DFT results

When fluorite-type AuIn₂ is calculated with DFT-PBEsol, the ρ_ph(300 K) along the most conductive axis is 7.71 μΩ cm, the resistivity anisotropy ρ_max/ρ_min is 1.00, the resistivity due to phonon scattering at 77 K, calculated with Ziman's formula is 1.65 μΩ cm, the phonon-limited temperature coefficient of resistivity α (300 K) is 0.34 % per K, the Drude transport lifetime τ_tr at room temperature is 11.6 fs and the ħω_p (PBEsol) is 7.39 eV. When Li₉MgB₉ (P-6m2) is calculated with DFT-r2SCAN, the ρ_ph(300 K) along the most conductive axis is 4.48 μΩ cm, the resistivity anisotropy ρ_max/ρ_min is 10.36, the ρ_ph(77 K) from Ziman's formula with r2SCAN is 1.19 μΩ cm, the temperature coefficient of the phonon-limited resistivity at room temperature in r2SCAN is 0.423 % per K, the Drude relaxation time at room temperature (r2SCAN) is 17.0 fs and the unscreened plasma frequency ω_p from the r²SCAN functional is 5.05 eV.